Calculated properties

Crystal  Space group  Functional  Remark  Energy of mixing ΔE_mix (reference states: Sn3SiGe4 and Sn3SiC4, both in space group P-43m) [meV/atom]
orthorhombic Sn3SiGe2C2  Cmm2, #35  PBE+D3(BJ)  doubtful: it includes the strain energy of another functional's geometry  229.2